DFT results

[ωB97M-V//r2SCAN+rVV10] clean AlN(0001)-2×2 with Al adatoms, neutral Sc atom on Al's site, 1.00 nm² cell (remark: r2SCAN+rVV10 missed its lab check; includes a rearrangement of the surface): layer-5-to-adatom-position segregation energy, negative if favored = 0.41 eV
[RPBE//r2SCAN+rVV10] clean GaN(0001)-(2×2) with Ga adatoms, neutral Y atom on Ga's site, 1.05 nm² simulation cell (remark: r2SCAN+rVV10 missed its lab check; includes a rearrangement of the surface; the dopant has lost some of that site's bonds): layer-5-to-adatom-position segregation energy, negative if favored = 1.48 eV